First-principles data

compound; space group; system; functional; remark; a_iso(¹⁷O) [MHz]; electron–nuclear dipolar coupling constant T for ¹⁷O (A∥ = A_iso + 2T) [MHz]; oxygen-17 quadrupole coupling constant (QCC) [MHz]; atomic spin population (Voronoi partitioning) [electrons]
monoclinic HfO2; P2_1/c, No. 14; lanthanum incorporated on the hafnium sublattice, charge +2, spin 3/2, about C1 symmetry, nucleus: O with 3 Hf at 2.09 to 2.24 Å and 1 O at 2.31 Å, 8.01 Å from the atom with the most spin; DD-PBE0 on HSE06 geometries; a lower, rearranged state exists; -16.9; -22.0; -6.73; 0.413